Simulation summary

HSE06 ΔSCF on r2SCAN geometries predicts that the Ge_Si-C_Si associate in low quartz (silicon(IV) oxide) (charge 0, atom: C with 4 O at 1.39 to 1.41 Å, part of the defect) (remark: such values missed their lab check) has a C 1s core-level binding energy shift relative to substitutional C on the Si site in charge state 0 of -0.18 eV.